{"formula": "Mg2Zr", "sg": "P-3m1", "xc": "r²SCAN", "formation energy [eV per atom]": 0.1}
{"formula": "ScTa3C4", "sg": "Pm-3m", "xc": "r²SCAN", "formation energy [eV per atom]": -0.8}
{"formula": "Mg2Mo3C", "sg": "P4132", "xc": "GGA-PBEsol", "formation energy [eV per atom]": 0.2}
{"formula": "tungsten sulfoselenide", "sg": "P-6m2", "xc": "optB86b-vdW", "formation energy [eV per atom]": -0.7}
{"formula": "Ba4Ti3SnO12", "sg": "Cm", "xc": "r²SCAN+rVV10", "formation energy [eV per atom]": -3.3}
{"formula": "Lu2NiPd", "sg": "P4/mmm", "xc": "r²SCAN", "formation energy [eV per atom]": -0.7}
{"formula": "PtGaAl", "sg": "P42/mmc", "xc": "r²SCAN", "formation energy [eV per atom]": -0.8}
{"formula": "ThRu2P2", "sg": "P-3m1", "xc": "GGA-PBEsol", "formation energy [eV per atom]": -0.9}